Computed values

| compound | space group | case | theory | remark | ω_max(Γ) [cm⁻¹] |
|---|---|---|---|---|---|
| Co2PtNi | I4/mmm | -2% biaxial strain in the (100) plane | PET-OMat-S (machine-learned potential) | without LO-TO splitting | 255 |
| Sr4Ti3O10 | I4/mmm | +1.6% biaxial strain in the (110) plane | PBEsol | without LO-TO splitting | 688 |